Task: estimate the rigid-ion Morse (force field) result for cubic Mg₆GeO₈ [Fm3̄m].
Answer: Voigt–Reuss–Hill shear modulus 86.12 GPa, Young's modulus (Voigt–Reuss–Hill average) 216.2 GPa, C11 242.8 GPa, C12 99.43 GPa, C44 97.33 GPa and isotropic Poisson ratio (VRH) 0.255

Task: estimate the PET-OMAD-S (machine-learned potential) result for tetragonal SnC₅Si₂ [I4̄].
Answer: Voigt–Reuss–Hill shear modulus 163.8 GPa, Young's modulus (Voigt–Reuss–Hill average) 394.2 GPa, C11 377.0 GPa, C12 136.4 GPa, C13 141.1 GPa and C33 402.4 GPa

Task: estimate the PET-OMat-S (machine-learned potential) result for rhombohedral Al₃In₂P₅ [R3m].
Answer: Voigt–Reuss–Hill shear modulus 38.73 GPa, Young's modulus (Voigt–Reuss–Hill average) 98.49 GPa, C11 128.8 GPa, C12 45.83 GPa, C13 38.36 GPa and C33 144.3 GPa

Task: estimate the rVV10 result for Zr2PtS4Se2 [P3m1].
Answer: Voigt–Reuss–Hill shear modulus 25.41 GPa, Young's modulus (Voigt–Reuss–Hill average) 63.22 GPa, C11 133.0 GPa, C12 32.57 GPa and C13 15.50 GPa

Q: What does DFT-r2SCAN give for orthorhombic SnCdPSb [I2₁2₁2₁]?
A: The Voigt–Reuss–Hill shear modulus is 23.84 GPa, the Young's modulus (Voigt–Reuss–Hill average) is 61.89 GPa, the isotropic Poisson ratio (VRH) is 0.298, the longitudinal acoustic velocity (polycrystalline average) is 3.946 km/s, the isotropic aggregate VS is 2.116 km/s and the Debye temperature from elastic constants is 226.6 K.

Q: What does MACE-MPA-0 (machine-learned potential) give for tetragonal GaInIr₂ [P4/mmm]?
A: The Voigt–Reuss–Hill shear modulus is 65.51 GPa, the Young's modulus (Voigt–Reuss–Hill average) is 177.9 GPa, the C11 is 338.3 GPa, the C12 is 118.9 GPa, the C13 is 177.9 GPa and the C33 is 255.9 GPa.

Task: estimate the PET-OMat-S+D3(BJ) (machine-learned potential) result for monoclinic Rb₄Sn₃GeSb₂Bi₂ [Cm].
Answer: Voigt–Reuss–Hill shear modulus 11.39 GPa, Young's modulus (Voigt–Reuss–Hill average) 29.39 GPa, maximum zone-centre phonon frequency ω_max of the modelled cell 189.3 1/cm, mixing enthalpy with respect to P3m1 Rb₂Sn₂SbBi and P3m1 Rb₂Ge₂SbBi 6.258 meV per atom, isotropic Poisson ratio (VRH) 0.291 and longitudinal acoustic velocity (polycrystalline average) 2.723 km/s

Q: What does PET-OMAD-S (machine-learned potential) give for tetragonal ZrHf₅As₈ [I4̄]?
A: The Voigt–Reuss–Hill shear modulus is 64.57 GPa, the Young's modulus (Voigt–Reuss–Hill average) is 164.5 GPa, the maximum zone-centre phonon frequency ω_max of the modelled cell is 211.4 1/cm, the mixing enthalpy with respect to I4̄3d Hf₃As₄ and I4̄3d Zr₃As₄ is 0.246 meV per atom, the isotropic Poisson ratio (VRH) is 0.274 and the longitudinal acoustic velocity (polycrystalline average) is 4.541 km/s.

Task: estimate the DFT-PBEsol result for orthorhombic Ga₂Al₂As₃Bi [Cmm2].
Answer: Voigt–Reuss–Hill shear modulus 33.77 GPa, Young's modulus (Voigt–Reuss–Hill average) 85.50 GPa, isotropic Poisson ratio (VRH) 0.266, longitudinal acoustic velocity (polycrystalline average) 4.497 km/s, isotropic aggregate VS 2.539 km/s and Debye temperature from elastic constants 288.1 K

Task: estimate the DFT-PBEsol result for tetragonal Ag₄Mg₂La [I4/mmm].
Answer: Voigt–Reuss–Hill shear modulus 27.78 GPa, Young's modulus (Voigt–Reuss–Hill average) 74.09 GPa, C11 122.1 GPa, C12 67.50 GPa, C13 40.95 GPa and C33 126.0 GPa

Q: What does DFT-PBEsol give for orthorhombic Ga₃BNAs₃ [Amm2]?
A: The Voigt–Reuss–Hill shear modulus is 61.64 GPa, the Young's modulus (Voigt–Reuss–Hill average) is 152.8 GPa, the isotropic Poisson ratio (VRH) is 0.240, the empirical Vickers hardness estimate is 9.307 GPa, the longitudinal acoustic velocity (polycrystalline average) is 5.700 km/s and the isotropic aggregate VS is 3.335 km/s.

Task: estimate the MACE-MPA-0 (machine-learned potential) result for orthorhombic Ni₂TiLa [Amm2] (remark: doubtful: it relaxed to a cell whose proportions differ from the given one's by over 8%).
Answer: Voigt–Reuss–Hill shear modulus 18.88 GPa, Young's modulus (Voigt–Reuss–Hill average) 51.73 GPa, isotropic Poisson ratio (VRH) 0.370, longitudinal acoustic velocity (polycrystalline average) 3.675 km/s, isotropic aggregate VS 1.670 km/s and Debye temperature from elastic constants 211.3 K